Simulation summary

TaSe2 (#194), Te_Se defect, substituted fraction x = 1/16 | DFT (LDA) (remark: doubtful) | electronic DOS in a window of about ±0.4 eV centered on the Fermi energy: 0.660 states/eV per atom